DFT results

| crystal | space group | functional | n(Rh 4d) per atom summed over filled states | centre of gravity of the occupied Rh 4d states with respect to the Fermi energy [eV] | n(Pt 5d) per atom summed over filled states | centre of gravity of the occupied Pt 5d states with respect to the Fermi energy [eV] | n(Zn 3d) per atom summed over filled states | centre of gravity of the occupied Zn 3d states with respect to the Fermi energy [eV] |
|---|---|---|---|---|---|---|---|---|
| RhPt9Zn2 | P4/mmm | DFT-r2SCAN | 8.2 | -2.82 | 9.0 | -3.47 | 10 | -7.22 |